DFT-PBE run on Na3HF2 in C2/m finished: minimum first-shell distance around F = 2.343 Å, longest F–X distance (X = first-shell neighbor) = 2.373 Å